Computed values

SrS2 in C2/c; MACE-MPA-0 (machine-learned potential); formation energy per atom: -1.39 eV per atom
Y4Cu4O4Se3S in I4mm; DFT-HSE06; formation energy per atom: -2.19 eV per atom
InGa2AsSb2 in Cm; GAM (remark: doubtful: it includes the strain energy of another functional's geometry); formation energy per atom: -0.11 eV per atom
TiFe2Zn20 in Fd-3m; SevenNet-0 (machine-learned potential); formation energy per atom: -0.10 eV per atom
Ag9Cu in P4/mmm; DFT-PBEsol; formation energy per atom: 0.02 eV per atom
Ta4Mo2Zn3Ga in Amm2; SG4; formation energy per atom: -0.02 eV per atom
KLiNb2O6 in R3; WC (remark: doubtful: it includes the strain energy of another functional's geometry); formation energy per atom: -2.57 eV per atom
Ba2OHI in C2/m; DFT-r2SCAN; formation energy per atom: -2.05 eV per atom
Mg2Zn3S3Te2 in R3m; DFT-r2SCAN; formation energy per atom: -1.03 eV per atom
Sr3AuIn3Ge2 in P-62m; r²SCAN+SOC (remark: doubtful: it includes the strain energy of another functional's geometry); formation energy per atom: -0.67 eV per atom
Cs2HfBr2Cl3I in Fmm2; DFT (LDA) (remark: doubtful: it includes the strain energy of another functional's geometry); formation energy per atom: -2.03 eV per atom
Rb2TiF5 in Immm; DFT-r2SCAN; formation energy per atom: -3.38 eV per atom